Crystal, Space group, Theory, Result
MnPaGe2O8, "I-4m2, tetragonal", r2SCAN+U, "electrons per atom (filled shells, Ge 4s) 0.6; band centre from the Fermi level (filled shells, Ge 4s) -7.00 eV; electrons per atom (filled shells, Ge 4p) 0.9; band centre from the Fermi level (filled shells, Ge 4p) -3.89 eV; electrons per atom (filled shells, O 2p) 4.9; band centre from the Fermi level (filled shells, O 2p) -2.22 eV"
CrRh2Cu, P4/mmm, r2SCAN, "electrons per atom (filled shells, Cr 3d) 4.9; band centre from the Fermi level (filled shells, Cr 3d) -2.12 eV; electrons per atom (filled shells, Rh 4d) 8.3; band centre from the Fermi level (filled shells, Rh 4d) -2.65 eV; electrons per atom (filled shells, Cu 3d) 9.7; band centre from the Fermi level (filled shells, Cu 3d) -2.66 eV"
Tb-Fe-Ga compound TbFe6Ga6, "Immm, orthorhombic", r2SCAN, "electrons per atom (filled shells, Tb 5d) 2.5; band centre from the Fermi level (filled shells, Tb 5d) -2.79 eV; electrons per atom (filled shells, Fe 3d) 6.8; band centre from the Fermi level (filled shells, Fe 3d) -2.46 eV; electrons per atom (filled shells, Ga 4s) 1.2; band centre from the Fermi level (filled shells, Ga 4s) -6.62 eV"
Ca-Y-Ni compound CaYNi2, "Amm2, orthorhombic", r2SCAN, "electrons per atom (filled shells, Y 4d) 2.2; band centre from the Fermi level (filled shells, Y 4d) -1.95 eV; electrons per atom (filled shells, Ni 3d) 9.0; band centre from the Fermi level (filled shells, Ni 3d) -1.74 eV"
Ca2Ni3RhAs4 (calcium nickel rhodium arsenide), "P-4m2, tetragonal", r2SCAN, "electrons per atom (filled shells, As 4p) 3.9; band centre from the Fermi level (filled shells, As 4p) -4.15 eV"
Ba-Ir-Sn compound Ba2Ir3Sn5, "Ibam, orthorhombic", r2SCAN, "electrons per atom (filled shells, Sn 5p) 2.8; band centre from the Fermi level (filled shells, Sn 5p) -3.09 eV"
Y4Bi2AsS, P2/m, r2SCAN+rVV10, "electrons per atom (filled shells, Y 4d) 2.0; electrons per atom (filled shells, Bi 6s) 1.6; band centre from the Fermi level (filled shells, Bi 6s) -11.17 eV; electrons per atom (filled shells, Bi 6p) 3.8; band centre from the Fermi level (filled shells, Bi 6p) -2.59 eV; electrons per atom (filled shells, As 4s) 1.5"
Zr2PSe2, "R-3m, rhombohedral", r2SCAN+rVV10, "electrons per atom (filled shells, Zr 4d) 2.9; electrons per atom (filled shells, P 3p) 3.9; band centre from the Fermi level (filled shells, P 3p) -4.11 eV; electrons per atom (filled shells, Se 4p) 4.4; band centre from the Fermi level (filled shells, Se 4p) -2.96 eV"
SrInAsO, P63mc, r2SCAN, "electrons per atom (filled shells, As 4p) 4.1; band centre from the valence band top (filled shells, As 4p) -1.99 eV; electrons per atom (filled shells, O 2p) 5.2; band centre from the valence band top (filled shells, O 2p) -2.68 eV"
Nb-V-Ru compound Nb6VRu5, "Cmmm, orthorhombic", r2SCAN, "electrons per atom (filled shells, Nb 4d) 4.1; band centre from the Fermi level (filled shells, Nb 4d) -3.25 eV; electrons per atom (filled shells, V 3d) 4.0; band centre from the Fermi level (filled shells, V 3d) -1.72 eV; electrons per atom (filled shells, Ru 4d) 7.2; band centre from the Fermi level (filled shells, Ru 4d) -3.54 eV"
Ta2NbRh, P42/mmc, r2SCAN, "electrons per atom (filled shells, Ta 5d) 3.9; band centre from the Fermi level (filled shells, Ta 5d) -2.40 eV; electrons per atom (filled shells, Nb 4d) 4.2; band centre from the Fermi level (filled shells, Nb 4d) -2.39 eV; electrons per atom (filled shells, Rh 4d) 8.1; band centre from the Fermi level (filled shells, Rh 4d) -3.36 eV"
K2URuO6 (potassium uranium ruthenium oxide), "Fm-3m, cubic", r2SCAN, "electrons per atom (filled shells, Ru 4d) 5.8; band centre from the Fermi level (filled shells, Ru 4d) -4.06 eV; electrons per atom (filled shells, O 2p) 4.7; band centre from the Fermi level (filled shells, O 2p) -3.99 eV"
ordered LaIn1.5Ga0.5, "Pmm2, orthorhombic", r2SCAN, "electrons per atom (filled shells, In 5p) 2.2; band centre from the Fermi level (filled shells, In 5p) -2.19 eV; electrons per atom (filled shells, Ga 4s) 1.0; band centre from the Fermi level (filled shells, Ga 4s) -6.64 eV; electrons per atom (filled shells, Ga 4p) 2.3; band centre from the Fermi level (filled shells, Ga 4p) -2.18 eV"
Nb-Ru-Rh-Ir compound NbRuRhIr, "Pmmm, orthorhombic", r2SCAN, "electrons per atom (filled shells, Nb 4d) 4.1; band centre from the Fermi level (filled shells, Nb 4d) -3.15 eV; electrons per atom (filled shells, Ru 4d) 7.2; band centre from the Fermi level (filled shells, Ru 4d) -2.62 eV; electrons per atom (filled shells, Rh 4d) 8.2; band centre from the Fermi level (filled shells, Rh 4d) -3.06 eV"
Cs2TlI5 (cesium thallium iodide), "I4mm, tetragonal", r2SCAN+rVV10, "electrons per atom (filled shells, Cs 5p) 6.0; band centre from the valence band top (filled shells, Cs 5p) -7.71 eV; electrons per atom (filled shells, Tl 6s) 1.3; band centre from the valence band top (filled shells, Tl 6s) -6.00 eV; electrons per atom (filled shells, Tl 6p) 1.6; electrons per atom (filled shells, I 5p) 5.4"
KFeAuI5 (potassium iron gold iodide), "C2/c, monoclinic", r2SCAN+U+rVV10, "electrons per atom (filled shells, I 5p) 5.4; band centre from the valence band top (filled shells, I 5p) -1.67 eV"
Ti-Nb-Pt compound Ti4Nb3Pt2, "P-3m1, trigonal", r2SCAN, "electrons per atom (filled shells, Ti 3d) 2.8; band centre from the Fermi level (filled shells, Ti 3d) -1.73 eV; electrons per atom (filled shells, Nb 4d) 4.6; band centre from the Fermi level (filled shells, Nb 4d) -1.66 eV; electrons per atom (filled shells, Pt 5d) 8.7; band centre from the Fermi level (filled shells, Pt 5d) -4.43 eV"
Nb-W-Al compound Nb12WAl3, "Pmmm, orthorhombic", r2SCAN, "electrons per atom (filled shells, Nb 4d) 4.3; band centre from the Fermi level (filled shells, Nb 4d) -1.85 eV; electrons per atom (filled shells, W 5d) 4.9; band centre from the Fermi level (filled shells, W 5d) -2.01 eV; electrons per atom (filled shells, Al 3p) 2.3; band centre from the Fermi level (filled shells, Al 3p) -2.42 eV"
Pb3Ga3Ge2SbO14, "P321, trigonal", r2SCAN, "electrons per atom (filled shells, Sb 5s) 0.7; band centre from the valence band top (filled shells, Sb 5s) -8.24 eV; electrons per atom (filled shells, Sb 5p) 1.0; band centre from the valence band top (filled shells, Sb 5p) -4.78 eV; electrons per atom (filled shells, O 2p) 5.0; band centre from the valence band top (filled shells, O 2p) -2.67 eV"
VO2 (vanadium oxide), "Imm2, orthorhombic", r2SCAN+U, "electrons per atom (filled shells, V 3d) 3.0; band centre from the valence band top (filled shells, V 3d) -3.80 eV; electrons per atom (filled shells, O 2p) 4.8; band centre from the valence band top (filled shells, O 2p) -4.35 eV"
Cs2CaPu3O12 (cesium calcium plutonium oxide), "P-1, triclinic", r2SCAN+U, "electrons per atom (filled shells, O 2p) 4.5; band centre from the valence band top (filled shells, O 2p) -2.65 eV"
Sc-Pt compound Sc2Pt3, "Fdd2, orthorhombic", r2SCAN, "electrons per atom (filled shells, Sc 3d) 1.8; band centre from the Fermi level (filled shells, Sc 3d) -2.93 eV; electrons per atom (filled shells, Pt 5d) 9.0; band centre from the Fermi level (filled shells, Pt 5d) -3.55 eV"
La6Pt2In, C2/m, r2SCAN, "electrons per atom (filled shells, In 5s) 1.2; band centre from the Fermi level (filled shells, In 5s) -5.25 eV; electrons per atom (filled shells, In 5p) 2.2; band centre from the Fermi level (filled shells, In 5p) -1.22 eV"
Li4Pa3PuSe8 (lithium protactinium plutonium selenide), "R-3m, rhombohedral", r2SCAN, "electrons per atom (filled shells, Se 4p) 4.6; band centre from the valence band top (filled shells, Se 4p) -3.74 eV"